{"formula": "ZrOI2", "sg": "R3m", "xc": "rev-vdW-DF2", "G_H [GPa]": 20.83, "modulus of elasticity (Hill average) [GPa]": 54.22, "C11 [GPa]": 150.9, "C12 [GPa]": 72.94, "C13 [GPa]": 9.91}
{"formula": "UAgAl", "sg": "#194", "xc": "PBEsol", "C13 [GPa]": 56.42, "C33 [GPa]": 186.5, "C44 [GPa]": 64.62, "max. atomic spin moment m_s [μB]": 2.123, "polycrystalline Poisson's ratio ν (Hill average)": 0.263, "longitudinal wave speed c_L in a polycrystal [km/s]": 4.128}
{"formula": "TlCuSe", "sg": "#194", "xc": "r²SCAN", "formation energy per atom [eV per atom]": -0.32, "experiment": "TlCuSe (P4/nmm): formation enthalpy = -80.5 kJ/mol (298 K, EMF)"}
{"formula": "barium iron tantalate", "sg": "#225", "case": "P4/mmm atomic arrangement with 100% mixed pairs", "xc": "PBEsol", "remark": "not the ground state", "magnetic moment [μB per atom]": 0.50}
{"formula": "Rb2Si2Se5", "sg": "#15", "xc": "PBEsol", "volume [Å³/atom]": 32.3}
{"formula": "MnZn2", "sg": "Pmn21", "xc": "SevenNet-l3i5 (machine-learned potential)", "min. optical phonon freq. at Γ (imag. as negative) [cm-1]": 47.26}
{"formula": "UNi5", "sg": "F-43m", "case": "+3% biaxial strain in the (111) plane", "xc": "r²SCAN", "strain energy per atom [meV atom⁻¹]": 21.90, "direction-averaged in-plane stress σ_ip (positive for tension) [GPa]": 8.994}
{"formula": "HfGeN2O", "sg": "#9", "xc": "r²SCAN", "electron band mass [m₀]": 0.61}
{"formula": "chromium(II) chloride", "sg": "#36", "xc": "HSE06+D3", "remark": "not the ground state", "magnetic moment [μB per atom]": 1.33}
{"formula": "Tl5HF4", "sg": "#12", "case": "lattice fixed to that of Cs5HF4", "xc": "HSE06", "computed bandgap [eV]": 2.57}
{"formula": "lanthanum dicarbide", "sg": "#12", "xc": "r²SCAN", "θ_D from the mean sound velocity [K]": 341.7}
{"formula": "CsBiS2", "sg": "#160", "xc": "B3PW91", "computed bandgap [eV]": 2.27, "experiment": "CsBiS2 (γ): band gap = 1.1 eV"}
{"formula": "Mn2CoAuSb2", "sg": "#115", "xc": "r²SCAN", "volume [Å³/atom]": 19.0}
{"formula": "TlMgSbBr6", "sg": "P312", "xc": "DD-r2SCANH", "computed smallest valence-to-conduction band gap at the same k-point [eV]": 4.102}
{"formula": "HfTa3Nb4", "sg": "#65", "xc": "MACE-MPA-0 (machine-learned potential)", "formation energy per atom [eV per atom]": 0.03}
{"formula": "FeIr3Ga4", "sg": "Im-3m", "xc": "r²SCAN", "density of states within about 0.2 eV of the Fermi energy [states/eV per atom]": 0.180}
{"formula": "LaMn7O12", "sg": "Im-3", "case": "at 4 GPa", "xc": "HSE06", "computed bandgap [eV]": 0.00}
{"formula": "Hf3Al", "sg": "#223", "xc": "SG4", "density of states within about 0.2 eV of the Fermi energy [states/eV per atom]": 0.969, "G_H [GPa]": 61.33, "modulus of elasticity (Hill average) [GPa]": 156.2, "C11 [GPa]": 225.3, "C12 [GPa]": 59.97, "C44 [GPa]": 50.13}
{"formula": "Mn3FeCo2Ni6", "sg": "#25", "case": "lattice fixed to that of Mn3FePt2Ni6", "xc": "r²SCAN", "density of states within about 0.4 eV of the Fermi energy [states/eV per atom]": 0.577, "spin polarization near the Fermi level [%]": -48.63, "max. atomic spin moment m_s [μB]": 3.771}
{"formula": "ZrNbGaC", "sg": "P-6m2", "case": "P-6m2 order with 0% unlike pairs", "xc": "r²SCAN", "formation energy per atom [eV per atom]": -0.73}
{"formula": "Hf4O5", "sg": "#87", "xc": "PET-OMat-S (machine-learned potential)", "volume [Å³/atom]": 11.9}
{"formula": "Si5C3", "sg": "#115", "case": "at 1.5 gigapascals", "xc": "r²SCAN", "remark": "doubtful", "density of states within about 0.2 eV of the Fermi energy [states/eV per atom]": 0.221}
{"formula": "Mg3Hg3Se5Te", "sg": "#156", "xc": "PBEsol0", "computed bandgap [eV]": 0.83}
{"formula": "Rh3Ni5", "sg": "#119", "xc": "PBEsol", "min. optical phonon freq. at Γ (imag. as negative) [cm-1]": 133.3}